Calculations on an isolated neutral C–Lu atom pair (lowest-lying electronic state obtained) with scalar-relativistic r2SCAN yield an E_HOMO at R = 1.1 Å of -3.59 eV, an E_HOMO at R = 1.2 Å of -3.04 eV, an E_HOMO at R = 1.3 Å of -3.29 eV, an E_HOMO at R = 1.4 Å of -3.57 eV, an E_HOMO at R = 1.5 Å of -3.85 eV and an E_HOMO at R = 1.6 Å of -4.13 eV.
With scalar-relativistic r2SCAN, we obtain for an isolated neutral Be–Cd atom pair (lowest-lying electronic state obtained) an E_HOMO at R = 2.6 Å of -4.69 eV.
With scalar-relativistic r2SCAN, we obtain for an isolated neutral H–Se atom pair (lowest-lying electronic state obtained) an E_HOMO at R = 0.6 Å of -6.67 eV, an E_HOMO at R = 0.7 Å of -6.49 eV, an E_HOMO at R = 0.8 Å of -6.37 eV, an E_HOMO at R = 0.9 Å of -6.29 eV, an E_HOMO at R = 1 Å of -6.23 eV and an E_HOMO at R = 1.1 Å of -6.18 eV.
Calculations on an isolated neutral Cs–Au atom pair (lowest-lying electronic state obtained) with scalar-relativistic r2SCAN yield an E_HOMO at R = 1.5 Å of -3.24 eV, an E_HOMO at R = 1.6 Å of -3.27 eV, an E_HOMO at R = 1.8 Å of -3.41 eV, an E_HOMO at R = 2 Å of -3.64 eV, an E_HOMO at R = 2.2 Å of -3.90 eV and an E_HOMO at R = 2.4 Å of -4.10 eV.
With scalar-relativistic r2SCAN, we obtain for the As + As system (two neutral atoms in free space) (lowest-lying electronic state obtained) an E_HOMO at R = 1.2 Å of -4.81 eV, an E_HOMO at R = 1.3 Å of -5.31 eV, an E_HOMO at R = 1.4 Å of -5.75 eV, an E_HOMO at R = 1.5 Å of -6.11 eV, an E_HOMO at R = 1.6 Å of -6.41 eV and an E_HOMO at R = 1.8 Å of -6.81 eV.
With scalar-relativistic r2SCAN, we obtain for an isolated neutral Se–I atom pair (lowest-lying electronic state obtained) an E_HOMO at R = 0.3 Å of -3.32 eV, an E_HOMO at R = 0.35 Å of -2.35 eV, an E_HOMO at R = 0.4 Å of -2.58 eV, an E_HOMO at R = 0.45 Å of -3.52 eV, an E_HOMO at R = 0.5 Å of -3.40 eV and an E_HOMO at R = 0.6 Å of -3.83 eV.
Calculations on the Rb + Rb system (two neutral atoms in free space) (lowest-lying electronic state obtained) with scalar-relativistic r2SCAN yield an E_HOMO at R = 0.7 Å of -3.58 eV, an E_HOMO at R = 0.8 Å of -2.96 eV, an E_HOMO at R = 0.9 Å of -2.41 eV, an E_HOMO at R = 1 Å of -3.04 eV, an E_HOMO at R = 1.1 Å of -2.41 eV and an E_HOMO at R = 1.2 Å of -2.69 eV.
With scalar-relativistic r2SCAN, we obtain for an isolated neutral S–Tl atom pair (lowest-lying electronic state obtained) an E_HOMO at R = 2.2 Å of -6.03 eV.
With scalar-relativistic r2SCAN, we obtain for an isolated neutral V–Zn atom pair (lowest-lying electronic state obtained) an E_HOMO at R = 0.6 Å of -2.49 eV, an E_HOMO at R = 0.7 Å of -3.52 eV, an E_HOMO at R = 0.8 Å of -3.96 eV, an E_HOMO at R = 0.9 Å of -3.86 eV, an E_HOMO at R = 1 Å of -3.32 eV and an E_HOMO at R = 1.1 Å of -3.93 eV.
Calculations on an isolated neutral Zn–In atom pair (lowest-lying electronic state obtained) with scalar-relativistic r2SCAN yield an E_HOMO at R = 0.7 Å of -5.48 eV, an E_HOMO at R = 0.8 Å of -6.15 eV, an E_HOMO at R = 0.9 Å of -5.86 eV, an E_HOMO at R = 1 Å of -5.07 eV, an E_HOMO at R = 1.1 Å of -5.62 eV and an E_HOMO at R = 1.2 Å of -5.43 eV.
With scalar-relativistic r2SCAN, we obtain for an isolated neutral S–Ag atom pair (lowest-lying electronic state obtained) an E_HOMO at R = 0.6 Å of -2.68 eV, an E_HOMO at R = 0.7 Å of -4.61 eV, an E_HOMO at R = 0.8 Å of -6.49 eV, an E_HOMO at R = 0.9 Å of -6.40 eV, an E_HOMO at R = 1 Å of -6.03 eV and an E_HOMO at R = 1.1 Å of -5.97 eV.
With scalar-relativistic r2SCAN, we obtain for an isolated neutral Li–Rh atom pair (lowest-lying electronic state obtained) an E_HOMO at R = 0.35 Å of -5.52 eV, an E_HOMO at R = 0.4 Å of -5.63 eV, an E_HOMO at R = 0.45 Å of -5.78 eV, an E_HOMO at R = 0.5 Å of -5.92 eV, an E_HOMO at R = 0.6 Å of -6.13 eV and an E_HOMO at R = 0.7 Å of -5.95 eV.
With scalar-relativistic r2SCAN, we obtain for an isolated neutral Rb–Cd atom pair (lowest-lying electronic state obtained) an E_HOMO at R = 2.2 Å of -1.96 eV, an E_HOMO at R = 2.4 Å of -1.87 eV, an E_HOMO at R = 2.6 Å of -2.36 eV, an E_HOMO at R = 2.8 Å of -2.37 eV, an E_HOMO at R = 3 Å of -2.39 eV and an E_HOMO at R = 3.25 Å of -2.42 eV.
Calculations on an isolated neutral Ca–Mo atom pair (lowest-lying electronic state obtained) with scalar-relativistic r2SCAN yield an E_HOMO at R = 0.25 Å of -5.32 eV, an E_HOMO at R = 0.3 Å of -5.21 eV, an E_HOMO at R = 0.35 Å of -4.67 eV, an E_HOMO at R = 0.4 Å of -4.91 eV, an E_HOMO at R = 0.45 Å of -5.00 eV and an E_HOMO at R = 0.5 Å of -5.54 eV.
With scalar-relativistic r2SCAN, we obtain for an isolated neutral C–Xe atom pair (lowest-lying electronic state obtained) an E_HOMO at R = 1 Å of -4.21 eV, an E_HOMO at R = 1.1 Å of -4.72 eV, an E_HOMO at R = 1.2 Å of -4.87 eV, an E_HOMO at R = 1.3 Å of -4.87 eV, an E_HOMO at R = 1.4 Å of -4.89 eV and an E_HOMO at R = 1.5 Å of -4.91 eV.
Calculations on an isolated neutral Co–Sr atom pair (lowest-lying electronic state obtained) with scalar-relativistic r2SCAN yield an E_HOMO at R = 1.2 Å of -2.84 eV, an E_HOMO at R = 1.3 Å of -2.83 eV, an E_HOMO at R = 1.4 Å of -2.86 eV, an E_HOMO at R = 1.5 Å of -2.91 eV, an E_HOMO at R = 1.6 Å of -3.02 eV and an E_HOMO at R = 1.8 Å of -3.26 eV.
With scalar-relativistic r2SCAN, we obtain for an isolated pair of neutral Rb and Tc atoms (lowest electronic state found) an E_HOMO at R = 1.4 Å of -3.97 eV, an E_HOMO at R = 1.5 Å of -3.76 eV, an E_HOMO at R = 1.6 Å of -4.01 eV, an E_HOMO at R = 1.8 Å of -3.68 eV, an E_HOMO at R = 2 Å of -3.15 eV and an E_HOMO at R = 2.2 Å of -3.22 eV.
With scalar-relativistic r2SCAN, we obtain for an isolated neutral Pd–La atom pair (lowest-lying electronic state obtained) an E_HOMO at R = 0.8 Å of -3.02 eV, an E_HOMO at R = 0.9 Å of -2.13 eV, an E_HOMO at R = 1 Å of -1.92 eV, an E_HOMO at R = 1.1 Å of -2.27 eV, an E_HOMO at R = 1.2 Å of -2.50 eV and an E_HOMO at R = 1.3 Å of -2.62 eV.
Calculations on an isolated neutral B–Rh atom pair (lowest-lying electronic state obtained) with scalar-relativistic r2SCAN yield an E_HOMO at R = 0.125 Å of -3.92 eV, an E_HOMO at R = 0.15 Å of -3.88 eV, an E_HOMO at R = 0.2 Å of -3.76 eV, an E_HOMO at R = 0.25 Å of -4.25 eV, an E_HOMO at R = 0.3 Å of -4.50 eV and an E_HOMO at R = 0.35 Å of -4.37 eV.
With scalar-relativistic r2SCAN, we obtain for an isolated neutral Ne–Cr atom pair (lowest-lying electronic state obtained) an E_HOMO at R = 0.125 Å of -6.02 eV, an E_HOMO at R = 0.15 Å of -5.50 eV, an E_HOMO at R = 0.2 Å of -4.16 eV, an E_HOMO at R = 0.25 Å of -3.98 eV, an E_HOMO at R = 0.3 Å of -4.23 eV and an E_HOMO at R = 0.35 Å of -4.59 eV.
Calculations on an isolated neutral Y–I atom pair (lowest-lying electronic state obtained) with scalar-relativistic r2SCAN yield an E_HOMO at R = 0.35 Å of -4.54 eV, an E_HOMO at R = 0.4 Å of -3.98 eV, an E_HOMO at R = 0.45 Å of -4.03 eV, an E_HOMO at R = 0.5 Å of -4.54 eV, an E_HOMO at R = 0.6 Å of -4.51 eV and an E_HOMO at R = 0.7 Å of -3.85 eV.
Calculations on an isolated neutral Al–Cl atom pair (lowest-lying electronic state obtained) with scalar-relativistic r2SCAN yield an E_HOMO at R = 0.125 Å of -4.68 eV, an E_HOMO at R = 0.15 Å of -5.14 eV, an E_HOMO at R = 0.2 Å of -5.83 eV, an E_HOMO at R = 0.25 Å of -6.29 eV, an E_HOMO at R = 0.3 Å of -5.95 eV and an E_HOMO at R = 0.35 Å of -5.97 eV.
With scalar-relativistic r2SCAN, we obtain for an isolated neutral B–Au atom pair (lowest-lying electronic state obtained) an E_HOMO at R = 1.1 Å of -4.97 eV, an E_HOMO at R = 1.2 Å of -5.10 eV, an E_HOMO at R = 1.3 Å of -5.23 eV, an E_HOMO at R = 1.4 Å of -5.36 eV, an E_HOMO at R = 1.5 Å of -5.48 eV and an E_HOMO at R = 1.6 Å of -5.59 eV.
With scalar-relativistic r2SCAN, we obtain for an isolated neutral H–Co atom pair (lowest-lying electronic state obtained) an E_HOMO at R = 1.2 Å of -4.84 eV.
Calculations on an isolated neutral S–Rh atom pair (lowest-lying electronic state obtained) with scalar-relativistic r2SCAN yield an E_HOMO at R = 0.6 Å of -5.98 eV, an E_HOMO at R = 0.7 Å of -6.38 eV, an E_HOMO at R = 0.8 Å of -5.01 eV, an E_HOMO at R = 0.9 Å of -4.31 eV, an E_HOMO at R = 1 Å of -4.71 eV and an E_HOMO at R = 1.1 Å of -5.16 eV.
With scalar-relativistic r2SCAN, we obtain for an isolated neutral B–Ge atom pair (lowest-lying electronic state obtained) an E_HOMO at R = 0.1 Å of -2.20 eV, an E_HOMO at R = 0.125 Å of -2.11 eV, an E_HOMO at R = 0.15 Å of -2.56 eV, an E_HOMO at R = 0.2 Å of -2.89 eV, an E_HOMO at R = 0.25 Å of -2.82 eV and an E_HOMO at R = 0.3 Å of -2.75 eV.
With scalar-relativistic r2SCAN, we obtain for an isolated neutral Rh–Xe atom pair (lowest-lying electronic state obtained) an E_HOMO at R = 1.4 Å of -5.29 eV, an E_HOMO at R = 1.5 Å of -5.12 eV, an E_HOMO at R = 1.6 Å of -5.02 eV, an E_HOMO at R = 1.8 Å of -5.24 eV, an E_HOMO at R = 2 Å of -4.85 eV and an E_HOMO at R = 2.2 Å of -4.29 eV.
With scalar-relativistic r2SCAN, we obtain for an isolated neutral F–Cl atom pair (lowest-lying electronic state obtained) an E_HOMO at R = 0.8 Å of -4.60 eV, an E_HOMO at R = 0.9 Å of -4.81 eV, an E_HOMO at R = 1 Å of -5.23 eV, an E_HOMO at R = 1.1 Å of -5.75 eV, an E_HOMO at R = 1.2 Å of -6.30 eV and an E_HOMO at R = 1.3 Å of -6.83 eV.
With scalar-relativistic r2SCAN, we obtain for an isolated neutral Mo–Au atom pair (lowest-lying electronic state obtained) an E_HOMO at R = 0.8 Å of -4.34 eV, an E_HOMO at R = 0.9 Å of -4.36 eV, an E_HOMO at R = 1 Å of -4.48 eV, an E_HOMO at R = 1.1 Å of -3.70 eV, an E_HOMO at R = 1.2 Å of -3.94 eV and an E_HOMO at R = 1.3 Å of -4.13 eV.
With scalar-relativistic r2SCAN, we obtain for an isolated pair of neutral Se and Bi atoms (lowest electronic state found) an E_HOMO at R = 0.8 Å of -2.42 eV, an E_HOMO at R = 0.9 Å of -2.31 eV, an E_HOMO at R = 1 Å of -2.34 eV, an E_HOMO at R = 1.1 Å of -2.46 eV, an E_HOMO at R = 1.2 Å of -2.61 eV and an E_HOMO at R = 1.3 Å of -2.76 eV.
With scalar-relativistic r2SCAN, we obtain for an isolated neutral Cs–Pt atom pair (lowest-lying electronic state obtained) an E_HOMO at R = 0.9 Å of -2.73 eV, an E_HOMO at R = 1 Å of -2.64 eV, an E_HOMO at R = 1.1 Å of -2.71 eV, an E_HOMO at R = 1.2 Å of -2.85 eV, an E_HOMO at R = 1.3 Å of -3.00 eV and an E_HOMO at R = 1.4 Å of -3.13 eV.
With scalar-relativistic r2SCAN, we obtain for an isolated neutral Na–Ni atom pair (lowest-lying electronic state obtained) an E_HOMO at R = 0.45 Å of -4.35 eV, an E_HOMO at R = 0.5 Å of -3.98 eV, an E_HOMO at R = 0.6 Å of -3.52 eV, an E_HOMO at R = 0.7 Å of -3.18 eV, an E_HOMO at R = 0.8 Å of -2.73 eV and an E_HOMO at R = 0.9 Å of -2.48 eV.